Calculations on the (11-20) surface of TiAl [P-6m2] (10.1 Å film) with PBEsol yield a density of states within about 0.2 eV of the Fermi level of 0.834 states/eV per atom.
Calculations on Cd6S3Te2Se [P31m] with Stillinger-Weber (force field) yield a volume of 28.1 Å³/atom.
With PBEsol, we obtain for a neutral selenium interstitial in manganese selenide [C2/m] (under +2% of biaxial strain in the (11-20) plane, 36-atom cell) a largest spin moment on one atom of 4.045 μB.
With SevenNet-0 (machine-learned potential), we obtain for a two-dimensional structure of AlVTe4 [P2/m] (1 layer) (remark: doubtful: it includes the strain energy of another functional's geometry) a formation energy of -0.37 eV/atom.
Calculations on Zn12SeSTe10 [P1] with MACE-MPA-0 (machine-learned potential) yield a formation energy of -0.53 eV/atom.
Calculations on a (11-20)-oriented TlSbPBr surface [R3m] (6.0 Å film) with PBEsol yield a theoretical band gap of 0.99 eV.
Calculations on the (100) surface of GaAlN2 [Pmn21] (4.7 Å film) with MACE-MPA-0 (machine-learned potential) yield a surface energy of 1.90 J/m2.
With PBE, we obtain for Hf2TiN3 [Immm] a density of states within about 0.4 eV of the Fermi level of 0.370 states/eV per atom.
With PBE, we obtain for indium-site lead (4-fold site) in InGaS3 [P1] (1 in 6) a substitution energy of 1.48 eV.
With PET-OMAD-S (machine-learned potential), we obtain for a (1 0 0)-oriented ScVB2 surface [Pmn21] (6.1 Å film) a surface energy of 2.78 J/m2.
With PBE0@PBE, we obtain for the (11-20) surface of SrCaSTe [R3m] (8.8 Å film) a theoretical band gap of 3.49 eV.
Calculations on a (1 1 0)-oriented rock salt lithium chloride surface [Fm-3m] (14.3 Å film) with PBE+D3 yield an ionization potential of 6.79 eV.